Computed values

Zn2CaCs2Se4 [#12] by r2SCAN+SOC → hole conductivity effective mass (directional harmonic mean) 0.677 m_0
plutonium monoantimonide [#225], (001)-oriented surface, 12.3 Å thick layer by mTASK → net magnetic moment μ 2.52 Bohr magnetons per atom
CdMgSTe [#24], substitutional P impurity at the S site (P_S), 1 out of 8 by PBEsol+D3(BJ) (remark: doubtful: it includes the strain energy of another functional's geometry) → ΔE_sub 2.94 eV
Mg2Y3Sc [P4/mmm], (101) surface, 3.5 Å film by r2SCAN → surface energy γ 1.18 J/m^2
Sr2Ir4InSb3 [P-4m2], neutral Ir vacancy (site 3 of 3), 40-atom cell, from the pure elements by r2SCAN+SOC (remark: doubtful: it includes the strain energy of another functional's geometry) → formation enthalpy 0.37 eV
NiPt3Co3 [#160] by MACE-MPA-0 (machine-learned potential) → incompressibility 227 GPa
ordered Mg0.75Hg0.25Se [#215] by WC → formation energy -1.01 eV/atom
Ta2PtS6 [#12] by SOGGA → density of states within about 0.4 eV of the Fermi energy 0.153 states/eV per atom